Computed values

LAK on r2SCAN geometries predicts that an In atom (bonded to 6 O at 2.10 to 2.43 Å) in amorphous indium gallium zinc oxide with an atomic ratio of In:Ga:Zn = 3:1:2 (quenched structure 3, no defects) (remark: such values missed their lab check, which had only other elements; a learned potential made the glass; the sign means little, as η is near 1) has an indium-115 quadrupolar coupling C_Q of 206 MHz. TASK on r2SCAN+rVV10 geometries gives t-PbTiO₃(001) (space group P4mm) between Rh-terminated RhAl(001) electrodes in short circuit (16 cation planes thick, ending in TiO2 below and PbO above, CsCl-type RhAl strained to fit the film, abrupt single-domain model, polarized away from the top interface) (remark: the same calculation in HSE06 missed its lab check; the electrode is strained by up to 7.8%; carriers spilled into the film in r2SCAN+rVV10, so barriers and fields reflect a pinned band edge, not the interface) a Schottky barrier for electrons ΦBn (P away from the contact) of 0.99 eV, an electron Schottky barrier height with polarization pointing toward the interface of -0.36 eV, a depth of the valence-band maximum below the electrode Fermi level (P away from the interface) of 1.52 eV and a depth of the valence-band maximum below the electrode Fermi level (P toward the interface) of 2.86 eV. B2GP-PLYP-D3(BJ)//ωB97X-D3(BJ) gives gaseous BHF2 (name: difluoroborane) (remark: not checked against measurements; DFT may falsely share the charge between the ion's pieces) an adiabatic ionization energy (the cation is much stretched) of 12.89 eV. r²SCAN gives an extra Ga atom in amorphous Si3N4 (charge +3, mean over cells' lowest sites) (remark: a learned potential made the glass; the guest binds to a flaw of the glass in some cells) a Bader charge on the Ga atom of 1.73 e and a total spin moment of the cell of 0 μB.